First-principles data

rev-vdW-DF2 predicts that SiH2CH3 adsorbed on Ni/Si-terminated NiSi(111) precovered with 1.3 iPr-amd per nm² (1.54 nm² cell, iPr-amd: N,N'-diisopropylacetamidinate) (remark: this method missed its lab check on clean surfaces) has a ΔE_form with CH4, SiH4 and H2 gases as the energy reference of -0.57 eV. hybrid DFT (HSE06) predicts that V_Si near the nitrided SiO2/4H-SiC interface on the polar faces (3.2 Å into the 4H-SiC from interface 1, the Si face, (0001), of 4H-SiC against nitrided SiO2, at a site bonded to 4 C, Fermi level at the VBM of 4H-SiC, against Si) (remark: one site in one model; the defect moves or rebonds away from this site; a broken-symmetry spin state; not checked against measurements) has a formation energy (q = 0) of 6.81 eV. optB88-vdW//rev-vdW-DF2 predicts that Al(CH3)2Cp adsorbed on Al/Cu-terminated η2-CuAl(001) (axes b < c < a) (remark: the same calculation in rev-vdW-DF2 missed its lab check) has a formation energy (against Al(CH3)2Cp(g)) of -1.63 eV and an energy of formation from Al(s), CH4(g) and H2(g) of 5.21 eV. HISS gives interstitial H atom in the vicinity of the a-Al2O3/a-InGa3Zn2O8 interface (d = 5.5 Å from interface 2 into a-InGa3Zn2O8, bonding: 1 O (q = +1), 2 Ga (q = -1), E_F = VBM of a-InGa3Zn2O8, reference: molecular H2) (remark: one site in one model; its depth differs with its charge; not checked against measurements) a formation energy (q = +1) of -4.01 eV and a formation energy (q = -1) of 4.48 eV.